{"compound": "CaLa3", "space_group": "No. 187", "method": "r2SCAN-L", "density of states within about 0.2 eV of the Fermi level [states/eV per atom]": 1.856}